MnSb [P63/mmc], (11-20) surface, 4.0 Å film / SevenNet-0 (machine-learned potential) / surface energy: 0.67 J m⁻²
(112̄0)-oriented VNbC surface [#156], 7.5 Å thin film / WC (remark: doubtful: it includes the strain energy of another functional's geometry) / surface energy: 3.45 J m⁻²
(1 0 0)-oriented Al₂GaLi₃O₆ surface [#12], 4.3 Å thin film / PBEsol / surface energy: 2.02 J m⁻²
ScCo2Si2 [I4/mmm], (100) surface, 5.6 Å film / LDA (remark: doubtful: it includes the strain energy of another functional's geometry) / surface energy: 2.67 J m⁻²